Simulation summary

With DFT (r2SCAN), we obtain for Ni3P-type Ta3Ge a high-frequency edge of the phonon DOS of 279 1/cm, an average phonon frequency of 152 1/cm, a ΘD from the first moment of the phonon DOS of 291 K, a max. phononic bandgap width of 33 1/cm, a zero-point energy of 28.2 meV atom⁻¹ and a heat capacity per unit mass at constant volume and 298 K of 0.154 J/(g K).
With r2SCAN+U, we obtain for Mg30ZnFeO32 (P4/mmm) a high-frequency edge of the phonon DOS of 695 1/cm, a highest long-wavelength LO phonon frequency ωLO of 692 1/cm, an average phonon frequency of 393 1/cm, a ΘD from the first moment of the phonon DOS of 754 K, a max. phononic bandgap width of 0 1/cm and a zero-point energy of 73.1 meV atom⁻¹.
With DFT (r2SCAN), we obtain for rh-indium(III) oxide a high-frequency edge of the phonon DOS of 611 1/cm, an average phonon frequency of 325 1/cm, a ΘD from the first moment of the phonon DOS of 623 K, a max. phononic bandgap width of 0 1/cm, a zero-point energy of 60.4 meV atom⁻¹ and a heat capacity per unit mass at constant volume and 298 K of 0.358 J/(g K).
With r2SCAN+rVV10, we obtain for HgCdTe2 (P3m1) (remark: may be too low, without LO-TO splitting) a high-frequency edge of the phonon DOS of 156 1/cm.